Computed values

When an N atom (in C8H25N4Ti; bonded to H, 2 C and Ti; donating an H bond to O) of reacted Ti(NMe2)4 (turned into C8H25N4Ti (with H from the slab, on O)) on hydroxylated anatase TiO2(001) surface (4.7 terminal OH/nm²) (coverage = 0.78/nm2) is calculated with r2SCAN on r2SCAN+rVV10 geometries (remark: the real surface's full reconstruction is left out; other products may be lower), the Bader charge of N (ground state) is -1.22 e, the Bader charge of N (with the core hole, counting its charge) is -1.34 e and the adsorbate's gain of Bader electrons with the core hole (which overstates the charge transfer) is 0.11. When a Ca_Al-Sc_Al pair in aluminium nitride (AlN) (net charge -1 e) is calculated with r²SCAN, the Bader charge of N (one atom 3.1 Å from the defect's centre) is -2.26 e, the Bader charge of N (one atom 3.2 Å from the defect's centre) is -2.26 e, the Bader charge of N (one atom 3.6 Å from the defect's centre) is -2.32 e, the Bader charge of Al (one atom 3.8 Å from the defect's centre) is 2.39 e, the Bader charge of Al (one atom 4.1 Å from the defect's centre) is 2.40 e and the Bader charge of N (one atom 4.3 Å from the defect's centre) is -2.40 e. When an N atom (in C2H5N; bonded to 2 C, and to 2 Ir of the surface) of the adsorbed product of the step NMe2* → MeN=CH2* + H* (earlier: NMe2 is adsorbed alone) on pristine Ir(111) (coverage = 0.98/nm2) is calculated with r2SCAN on r2SCAN+rVV10 geometries (remark: the product may have lower forms), the Bader charge of N (ground state) is -1.02 e, the Bader charge of N (with the core hole, counting its charge) is -1.09 e and the adsorbate's gain of Bader electrons with the core hole (which overstates the charge transfer) is 0.83. When a Pt_i center in gallium mononitride (GaN) (charge +4, atom: N with 3 Ga at 1.95 to 2.00 Å and 1 Pt at 2.08 Å, 2.1 Å from the defect) is calculated with r²SCAN, the Bader charge of N (ground state) is -1.35 e and the change in the Bader charge of N (from the perfect crystal) is 0.26 e.